First-principles data

Within PBE0-D3(BJ)//ωB97X-D3(BJ), the gas-phase dissociative electron attachment e⁻ + SnEt3Cl → SnEt3 + Cl⁻ (remark: not checked against measurements) is found to have a 0 K thermochemical threshold energy of 0.73 eV.
Within B3LYP-D4/C-PCM, the second intermediate in the aqueous oxidation of the Si-Si bond of Si(OH)-Si at a corner of a ten-atom cage cut from silicon and capped with H, as on a (111) face (a cluster model of silicon) by H2O2 (3 further explicit waters, etchant at 1 mol/L, multistep oxidation; at this point: adduct) is found to have a length of the Si–Si bond to the leaving group of 2.449 Å.
CCHCHC_ad → 2 CHC_ad on Ru(10-11) was studied in RPBE//rev-vdW-DF2, where its activation energy (E_a) relative to the adsorbed reactant state equals 1.53 eV.
Within PBEsol, diffusion of interstitial Cu in rhombohedral perovskite LaAlO3 (path: the lowest for long-range travel, charge +1) (remark: rough, as the host's stress is far from linear; a rival form or path lies close; an unconfirmed saddle; not checked against measurements) is found to have a ΔV_m (> 0 if the migration barrier rises under compression) of 3.5 Å^3, a biaxial strain sensitivity of the activation energy for migration, (001) plane, tension positive of -13 meV/%, a lowest (signed) strain coefficient of the migration energy among orientations, under uniaxial tension along [100] of -5 meV/% and an upper limit over orientations of the slope of hopping barrier versus tensile strain, uniaxial loading along [100] of 3 meV/%.
In_{Al} in α-Al2O3 (charge -1, spin 1/2, about C3 symmetry, nucleus: O with 4 Al at 1.80 to 2.03 Å, 4.23 Å from the atom with the most spin, mean of 3 alike) was studied in PBEsol on HSE06 geometries (remark: this charge is never the stable one), where its ¹⁷O isotropic hyperfine coupling constant equals -15.0 MHz, its ¹⁷O anisotropic HFCC A_aniso (A∥ = A_iso + 2A_aniso) equals -0.69 MHz and its atomic spin population (Voronoi partitioning) equals 0.006 electrons.
the B-O bond-breaking reaction of water with the borosilicate glass model B(OH)2-OSi(OH)3 in aqueous solution (aided by H2SO4) (associative route in 1 M pre-associated etchant with 3 extra explicit solvent waters) was studied in ωB97M-V/C-PCM//B3LYP-D4 (remark: this method missed its lab check; in ωB97M-V/SMD it lies below a neighboring minimum, so is no barrier from that side), where its G(TS2, 2 H transfers) − G(separated reactants) at 25 °C equals 54.2 kJ/mol.
gaseous n-C4H10 (name: butane) was studied in r2SCAN-D4//ωB97X-D3(BJ) (remark: this method's mean absolute error is over its lab check's limit), where its ionization energy without geometry relaxation equals 10.81 eV.
Within r2SCAN + dilute-defect thermodynamics with r2SCAN vibrations, antisite–interstitial pair (Mo_Al + Al_i) in Al8Mo3 in C2/m, monoclinic (most stable of the geometries considered, cell choice having 101° between the a and c axes) (remark: not checked against measurements; uses lower magnetic states in which it wasn't relaxed) is found to have a log10 of the equilibrium defect site fraction (per lattice site) at 400 °C, on-stoichiometry of -39.4, a base-10 logarithm of the equilibrium number of defects per lattice site at 400 °C in off-stoichiometric material with 0.2 at.% excess aluminum of -47.9 and a base-10 logarithm of the equilibrium number of defects per lattice site at 400 °C in off-stoichiometric material with 0.2 at.% excess molybdenum of -31.5.
Within a mean-field microkinetic model on r2SCAN+rVV10//rev-vdW-DF2 (worse than guessing on published processes), thermal ALD of RuAl on Al-terminated RuAl(100) from RuO4, then Al(CH3)2Cl, then H2 (doses: 10 Pa for 2 s then 100 Pa for 10 s then 100 Pa for 10 s, with 5 s purges) (remark: this model missed its lab check; saturation is unsure, as dense layers rebuild the surface; no growth of RuAl, with solid Al2O3 favoured; that may be false, as this functional puts deposition too far uphill; not yet steady) is found to have a net growth per cycle (GPC) of Al at 100 °C of 0.00 atoms/nm² and a net growth per cycle (GPC) of Ru at 100 °C of 0.00 atoms/nm².
Within ωB97M-V without VV10//ωB97X-D3(BJ), gaseous MnH(CO)4 (name: tetracarbonylhydridomanganese) is found to have a molecular dipole moment of 1.59 D.
An In atom (neighbours O at 2.07, 2.08, 2.13, 2.17 and 2.31 Å; nearest metal Ga at 3.01 Å; 2.65 Å from the defect) at interstitial H (charge 0; as a hydroxyl; nearest metals Ga at 2.4 Å, Ga at 2.6 Å, In at 2.7 Å, In at 2.8 Å and Ga at 2.8 Å) in In-Ga-O in the amorphous phase (In:Ga at. ratio 1:1) was studied in LAK on r2SCAN geometries (remark: not checked against measurements; a learned potential made the glass; the isotropic part lacks core polarization; this form is never the stable one in HSE06), where its isotropic ¹¹⁵In HFCC equals 315 MHz, its ¹¹⁵In hyperfine coupling tensor principal component (smallest in magnitude) equals 287 MHz, its principal ¹¹⁵In hyperfine coupling constant of intermediate magnitude equals 292 MHz and its ¹¹⁵In hyperfine coupling tensor principal component (largest in magnitude) equals 366 MHz.
Within RPBE, near-interface Si dangling bond (back bonds: 2 N, 1 O) in Si4O5N2 on Si(001) (4.1 Å into the amorphous Si4O5N2 from interface 1, total charge 0, reaction: Si-H + HF → Si-F + H2) (remark: one path at one site in one model; an end point may not be fully relaxed; not checked against measurements) is found to have an energy of the initial state with respect to a lone neutral passivated site and a free HF molecule of 0.14 eV and a reaction energy at infinite separation of reactants and products of -0.90 eV.
Within rev-vdW-DF2, the reaction RhCp(CO)2* + H* → Rh(CO)2* + CpH* on Rh(111) (remark: this method missed its lab check; the path may rise further; only an estimate, as no saddle converged) is found to have an activation energy relative to the separately adsorbed reactants of 0.42 eV.
An O atom (neighbours Ga at 1.90 Å (which has 4 O), Zn at 2.07 Å (3 O), In at 2.08 Å (6 O), In at 2.42 Å (5 O); 3.24 Å from the defect) at an O vacancy (charge +1; the missing O was bonded to 2 In, 1 Ga and 1 Zn; nearest metals In at 2.1 Å, Zn at 2.2 Å, In at 2.4 Å, Ga at 3.0 Å and Zn at 3.1 Å) in non-crystalline In–Ga–Zn oxide with [In]:[Ga]:[Zn] = 1:3:2 was studied in HSE06 on r2SCAN geometries (remark: a learned potential made the glass; this form is never the stable one in HSE06), where its local s spin magnetization inside the PAW sphere equals 0.010 electrons and its p-electron spin moment of the atom within its PAW sphere equals 0.047 electrons.
LuRh3B2 in P6/mmm, hexagonal was studied in PBEsol + Boltzmann transport (remark: the same calculation in r2SCAN missed its lab check; the mean free path is too short for Boltzmann transport to be reliable), where its λ_a at 295 K, electron mean free path from (ρλ)_a/ρ_ph,a equals 4.03 nm, its c-axis electron mean free path at 295 K, ρλ/ρ_ph equals 4.21 nm, its current-weighted electron mean free path along the a axis at 295 K equals 5.09 nm and its λ_e along c (current-weighted, T = 295 K) equals 5.38 nm.
Within LDA, the polar Pca2₁ phase of Hf0.5Zr0.5O2 with 6.25 cat.% Gd and compensating vacancies on 1.56% of O sites ((111) layer under equibiaxial strain of +2%, one Hf15Zr15Gd2O63 special quasi-random cell, domain-wall-free polarization reversal through the tetragonal phase) (remark: the same calculation in r2SCAN+rVV10 missed its lab check; the tetragonal structure is distorted; real films switch at far lower fields) is found to have a theoretical intrinsic coercivity from the steepest slope of the polarization-reversal path, forward of 8.8 MV/cm and an intrinsic coercive field from the maximum slope of the switching path, backward of 6.5 MV/cm.
wurtzite AlN with 16.7% Ca and 16.7% Ti on the cation sublattice (relaxed lattice parameters and positions (zero stress), one Al32Ca8Ti8N48 SQS, no configurational averaging) was studied in r2SCAN+rVV10, where its volume per cation site equals 23.31 Å^3, its c/a equals 1.569 and its internal parameter u averaged over the cell equals 0.3878.
Within HSE06 on r2SCAN geometries, a Zn atom (neighbours O at 1.93, 1.95, 2.00 and 2.09 Å; nearest metal Zn at 2.91 Å; 2.7 Å from the defect) at interstitial H (charge 0; as H on metal; nearest metals Zn at 1.6 Å, Zn at 1.7 Å, Ga at 2.6 Å, Zn at 2.7 Å and Zn at 2.9 Å) in Ga-Zn-O in the amorphous phase (Ga:Zn at. ratio 1:2) (remark: a learned potential made the glass; the structure isn't a minimum in HSE06; the isotropic part lacks core polarization; this form is never the stable one in HSE06) is found to have a ⁶⁷Zn isotropic hyperfine parameter A_iso of -14.0 MHz, a principal value of A(⁶⁷Zn) with the smallest magnitude of -13.3 MHz, a ⁶⁷Zn hyperfine tensor eigenvalue of second-largest magnitude of -13.5 MHz and a ⁶⁷Zn HFC tensor principal value of greatest magnitude of -15.3 MHz.
Within RPBE, Ir vacancy in IrAl in Pm-3m (remark: the same calculation in r2SCAN missed its lab check on diffusion in compounds) is found to have a diffusion barrier of 4.20 eV.
Within r2SCAN+rVV10, a free-standing (001) film of 4 cation layers cut from tetragonal (P42/nmc) ZrO2 (indexed on a 3.6 × 3.6 × 5.2 Å cell, bare) (remark: not checked against measurements) is found to have a cation sublattice layer spacing L1–L2 (L1 at the surface, both faces averaged) of 2.651 Å and a cation sublattice layer spacing L2–L3 (L1 at the surface, both faces averaged) of 2.640 Å.
Within r2SCAN, interstitial F in a non-crystalline In-Ga-Zn mixed oxide (In:Ga:Zn = 1:2:1 by moles of metal) (site where it relaxes to a fluoride ion in the -1 charge state, d(F–In) = 2.12 Å, d(F–Zn) = 2.14, 2.31 Å, E_F = E_C, μ_F = ½E(F2)) (remark: a learned potential made the glass; not checked against measurements; one site in one model) is found to have a defect formation energy, q = -1 of -3.28 eV.
Within optB88-vdW//rev-vdW-DF2, splitting of MoO(CH3)Cl3* into co-products MoOCl3* and CH3* on the (321) face of molybdenum (remark: this method puts whole depositions too far uphill) is found to have a reaction energy relative to isolated adsorbed species, without coadsorbate interactions of -1.02 eV.
Tetraisopropoxohafnium adsorbed on a full inhibitor layer of bis(dimethylamino)dimethylsilane (bound by SiMe2(NMe2)2 + H* → SiC4H12N* + C2H7N; 2.1 per nm²), less one molecule per cell, on amorphous SiO2 with 4.1×10¹⁴ OH/cm² (surface cell area 1.45 nm², p = 10 Pa) was studied in transition-state theory on r2SCAN+rVV10 (remark: not checked against measurements; crowded by its periodic images; one patch of a glass that a learned potential made; the reference layer relaxed to a lower form; the slab has a lower form; with estimated vibrations), where its log10 of the equilibrium fractional coverage of the molecular (non-dissociated) precursor state at 250 °C, ignoring its reactions equals -6.0.
Within rev-vdW-DF2//r2SCAN+rVV10, initially bare Ag(111), after adsorbing 6.9 I per nm² (0.86 nm² cell) (remark: a rebuilt layer, which a real surface needn't reach; r2SCAN+rVV10 missed its lab check on level shifts) is found to have a work function of 5.56 eV and a work function change relative to the unmodified surface of 0.82 eV.